Calculated properties

TlBiP2S6 (#4) by r²SCAN → mass-specific isochoric heat capacity at 298 K 0.325 J/(g K)